Within MS1, a neutral germanium monovacancy in cristobalite-type GeO2 [P4_12_12] (24-atom supercell) is found to have a total spin magnetic moment of the cell of 4 μ_B and a largest on-site spin moment of 0.829 μ_B.